an N dangling bond (backed by two Ga and one Al) with Se in place of the N near the interface of Si3N4 on the polar faces of Al0.25Ga0.75N, 1.1 Å into the Al0.25Ga0.75N from interface 2, the N face, (000-1), of Al0.25Ga0.75N against Si3N4 by r2SCAN meta-GGA (remark: one site in one model; one charge is only metastable; the carrier is trapped on other atoms nearby; the same calculation in HSE06 missed its lab check) => transition level above valence band of Al0.25Ga0.75N (-1/-2) 3.13 eV
Ga dangling bond with three N back-bonds and added SH near the SiO2 interface on the polar faces of Al0.25Ga0.75N, 0.6 Å into the Al0.25Ga0.75N from interface 1, the metal face, (0001), of Al0.25Ga0.75N against SiO2 by r2SCAN meta-GGA (remark: one site in one model; a lower structure may be missing; the passivant also bonds to other atoms; the passivant doesn't stay bonded at the defect; the defect moves or rebonds away from this site; a nearby site is lower; a lower state of another sort isn't counted; its depth differs with its charge; the same calculation in HSE06 missed its lab check) => transition level above valence band of Al0.25Ga0.75N (+1/0) 0.85 eV
Ga on Al's site near the interface of Al2O3 on Al0.25Ga0.75N(0001), 0.9 Å into the amorphous Al2O3 from interface 2, the N face, (000-1), of Al0.25Ga0.75N against Al2O3, at a site bonded to 1 N + 3 O by HSE06 hybrid DFT (remark: one site in one model; one charge is only metastable; the glass itself may hold the carrier; this method missed its lab check) => transition level above valence band of Al0.25Ga0.75N (+1/0) -0.41 eV, transition level below conduction band of Al0.25Ga0.75N (+1/0) 4.12 eV, transition level above valence band of amorphous Al2O3 (+1/0) 0.54 eV, transition level below conduction band of amorphous Al2O3 (+1/0) 4.89 eV